[LAK with a full core hole on r2SCAN geometries] low-density non-crystalline InGaZnO₄ (mass density 5.53 g/cm³), O atom (of a hydroxyl; neighbours In at 2.10 Å (which has 5 O), In at 2.10 Å (6 O); H at 0.990 Å; 0.99 Å from the defect) at interstitial H (charge +1; as a hydroxyl; nearest metals Ga at 2.5 Å, In at 2.7 Å, In at 2.7 Å, In at 2.8 Å and Zn at 3.1 Å), 1 eV broadening, energy scale calibrated to ZnO's measured peak (remark: such values missed their lab check; a learned potential made the glass): O K-edge onset energy (σ = 0.25 Mb) = 533.13 eV, spectral centroid Ec of the oxygen K-edge absorption in the range 528 to 548 eV = 539.51 eV, O K-edge NEXAFS peak position (1st of 2) = 534.4 eV, position of the 2nd of 2 oxygen K-edge absorption peaks = 539.1 eV